Computed values

r2SCAN+rVV10 predicts that tetragonal tantalum cobalt germanide (TaCo4Ge5) (space group P4/mmm) has a near-Fermi-level density of states (DOS, window half-width ≈ 0.2 eV) of 0.356 states/eV per atom, a spin polarization near EF of 3.67 % and a highest spin moment of any atom of 1.001 μB.

GW (G₀W₀@PBE) predicts that wurtzite Si0.5Ge0.5 (space group P63mc) has a theoretical E_gap of 0.8 eV. In the lab, Si0.5Ge0.5 (alloy, amorphous) shows an optical gap of 1.45 eV (film, hydrogenated a-Si,Ge:H, about 50 at.% Ge, glow discharge, Tauc plot).

TASK predicts that LaYbH2O4 (space group Pm) (-2.4% biaxial strain in the (100) plane) has a threshold energy for strong absorption (10 per micrometer) of 6.721 eV, a R(589 nm) of 8.132 %, a real refractive index (589 nm) of 1.798, a k (589 nm) of 0.000, a real refractive index (193 nm) of 2.226 and a k (193 nm) of 0.038.

AM05 predicts that monoclinic La2 S1 Se2 (space group C2/m) has an electron effective mass of 0.57 m_0.